Q: What does EAM (force field) give for trigonal Co2Cu [No. 164] (remark: without LO-TO splitting)?
A: The highest-frequency Γ mode without LO–TO splitting is 267 cm⁻¹.

Q: What does GGA-PBEsol give for TiCo4Cu [F-43m] (remark: without LO-TO splitting)?
A: The highest-frequency Γ mode without LO–TO splitting is 434 cm⁻¹.

Task: estimate the SevenNet-l3i5 (machine-learned potential) result for orthorhombic Ni5Cu7 [No. 65] (remark: without LO-TO splitting).
Answer: highest-frequency Γ mode without LO–TO splitting 293 cm⁻¹

Task: estimate the r²SCAN result for AgHg2GaTe4 [I-4] (remark: without LO-TO splitting).
Answer: highest-frequency Γ mode without LO–TO splitting 200 cm⁻¹

Q: What does SevenNet-l3i5 (machine-learned potential) give for monoclinic PdCu4 [No. 12] (remark: without LO-TO splitting)?
A: The highest-frequency Γ mode without LO–TO splitting is 232 cm⁻¹.

Q: What does rVV10 give for triclinic C14H22CuN4 [No. 2] (remark: without LO-TO splitting)?
A: The highest-frequency Γ mode without LO–TO splitting is 3406 cm⁻¹.

Q: What does optB88-vdW give for kotulskite (PdTe) [P63/mmc] (remark: without LO-TO splitting)?
A: The highest-frequency Γ mode without LO–TO splitting is 157 cm⁻¹.

Task: estimate the SevenNet-l3i5 (machine-learned potential) result for monoclinic Sr2Ag2TiSe5 [No. 12] (remark: without LO-TO splitting).
Answer: highest-frequency Γ mode without LO–TO splitting 199 cm⁻¹

Task: estimate the GGA-PBEsol result for tetragonal HfVSb [No. 139] (remark: without LO-TO splitting).
Answer: highest-frequency Γ mode without LO–TO splitting 302 cm⁻¹

Q: What does PET-OMat-S (machine-learned potential) give for tetragonal AgSb2PSe2 [No. 119] (remark: doubtful: it relaxed to a cell whose proportions differ from the given one's by over 8%; without LO-TO splitting)?
A: The highest-frequency Γ mode without LO–TO splitting is 189 cm⁻¹.

Q: What does MACE-MPA-0 (machine-learned potential) give for MgCdZnTe3 [P63mc] (remark: without LO-TO splitting)?
A: The highest-frequency Γ mode without LO–TO splitting is 254 cm⁻¹.

Task: estimate the EAM (force field) result for orthorhombic TaW7 [No. 71] (remark: without LO-TO splitting).
Answer: highest-frequency Γ mode without LO–TO splitting 229 cm⁻¹

Q: What does MACE-MPA-0 (machine-learned potential) give for hexagonal PtCo4In [No. 187] (remark: without LO-TO splitting)?
A: The highest-frequency Γ mode without LO–TO splitting is 261 cm⁻¹.

Q: What does PET-OMAD-S+D3(BJ) (machine-learned potential) give for CdHfN2 [P3m1] (remark: without LO-TO splitting)?
A: The highest-frequency Γ mode without LO–TO splitting is 680 cm⁻¹.

Task: estimate the GGA-PBEsol result for Ba2CaTcO6 [I4/m] (remark: without LO-TO splitting).
Answer: highest-frequency Γ mode without LO–TO splitting 782 cm⁻¹

Task: estimate the EAM (force field) result for trigonal AgCu8 [No. 162] (remark: without LO-TO splitting).
Answer: highest-frequency Γ mode without LO–TO splitting 224 cm⁻¹